We ran r²SCAN on Ga₂Co₄WZr (space group #123) and found that its calculated energy band gap is 0.0 eV.
We ran HSE on Cs2C(CN) (space group I4/mmm) and found that its calculated energy band gap is 3.6 eV.
We ran HSE on SnNaF₃ (space group #148) and found that its calculated energy band gap is 4.1 eV.
We ran DD-RSH-CAM with spin-orbit coupling on Al₃ZnLiP₄ (space group #215) and found that its calculated energy band gap is 2.3 eV.
We ran r²SCAN on CuK₂P (space group #63) and found that its calculated energy band gap is 1.3 eV.
When LaPb₂F₇ (space group #156) is calculated with HSE, the calculated energy band gap is 5.9 eV.
We ran HSE on Ti₂GeO₆ (space group #12) and found that its calculated energy band gap is 3.9 eV.
When VOICl₆ (space group #2) is calculated with HSE, the calculated energy band gap is 2.5 eV.
When ZrLaPN₄ (space group #11) is calculated with HSE, the calculated energy band gap is 2.2 eV.
When BiNaO₂ (space group #15) is calculated with G0W0 with spin-orbit coupling, the calculated energy band gap is 2.5 eV.
We ran G0W0 with spin-orbit coupling on AlScCO (space group #166) and found that its calculated energy band gap is 1.5 eV.
When HgPtC₂N₂ (space group #31) is calculated with r2SCAN+rVV10, the calculated energy band gap is 1.3 eV.